Simulation summary

r2SCAN run on orthorhombic Sc4GaAlO (space group Cmcm) finished: ΔHf = -1.24 eV atom⁻¹
r2SCAN run on cubic Mg4Ir7P6 (space group Im-3m) finished: DOS at EF = 0.24 per eV per atom